Computed values

the (2 3 1) anti-phase boundary with a 1/2[1 -1 1] shift in CsCl-structured ScAl was studied in PBEsol + Landauer transport (remark: the same calculation in r2SCAN missed its lab check on pure metals' clean boundaries), where its area-specific resistance equals 3.14 fΩ m², its average electron reflection coefficient equals 54.6 % and its Landauer conductance per unit area equals 0.1735 ×10¹⁵ S/m².

Within PBEsol+SOC + Landauer transport, the Si-rich antiphase boundary on (0 0 1) with displacement vector 1/3[0 0 1] in C11b WSi2 (remark: the same calculation in r2SCAN missed its lab check on pure metals' clean boundaries; sensitive to the cell, as the crystal has few channels; may not be converged) is found to have an area-specific resistance of 2.46 fΩ m², an average electron reflection coefficient of 26.5 % and a Landauer conductance per unit area of 0.1080 ×10¹⁵ S/m².

the (21-33) twin boundary in AlB2-type TiB2 was studied in PBEsol + Landauer transport (remark: the same calculation in r2SCAN missed its lab check on pure metals' clean boundaries), where its area-specific resistance equals 4.46 fΩ m², its average electron reflection coefficient equals 59.0 % and its Landauer conductance per unit area equals 0.1323 ×10¹⁵ S/m².

Within r²SCAN + Landauer transport, the Σ33 (225)[1-10] symmetric tilt grain boundary in fcc Cu (remark: this method missed its lab check; may include another fault beside the boundary; may depend on the cell's size) is found to have an area-specific resistance of 0.0874 fΩ m² and an average electron reflection coefficient of 9.01 %.